With PBE, we obtain for potassium hexafluoroantimonate (KSbF6) (No. 225) a formation energy from the elements of -2.55 eV per atom.

With HSE06, we obtain for Mg4CdS5 (R-3m) a calculated minimum vertical gap between the valence and conduction bands of 3.49 eV.